When the reaction P=O + H2 → P(H)-OH of one molecule with one P=O bond in phosphosilicate glass (PSG) with P:Si = 1:8 (Si32P4O74 model) (at one 1.45 Å bond picked as typical, with the attacked P bonded to O at 1.45, O at 1.57, O at 1.57 and O at 1.58 Å, and the double bond's O to 1 P, with the molecule beside it, before it reacts) is calculated with r2SCAN+rVV10 (remark: the glass is a bond-switching model), the d(P–O) between the attacked P and the double bond's O is 1.45 angstrom, the P–H distance (attacked atom to the molecule's attacking atom) is 4.16 angstrom, the H(attacking)–H(transferred) distance is 0.75 angstrom and the O–H separation, O of the double bond to the transferred H is 3.58 angstrom.